- inverse spinel Zn<sub>2</sub>SnO<sub>4</sub> in P4<sub>1</sub>22, No. 91, substitutional Sb impurity at the Zn site, Wyckoff position 4c, coordinated by 4 O at an average distance of 1.99 Å: DD-RSH-CAM shortest Sb–O separation, defect charge +3 1.86 Å, off-centre displacement of the Sb atom at charge +3 0.01 Å, shortest Sb–O separation, defect charge +1 2.06 Å, off-centre displacement of the Sb atom at charge +1 0.02 Å
- wurtzite BeO in P63mc, Sb on Be's site: DD-RSH-CAM shortest Sb–O separation, defect charge -3 2.09 Å, off-centre displacement of the Sb atom at charge -3 0.63 Å, shortest Sb–Be separation, defect charge -5 2.31 Å, off-centre displacement of the Sb atom at charge -5 0.13 Å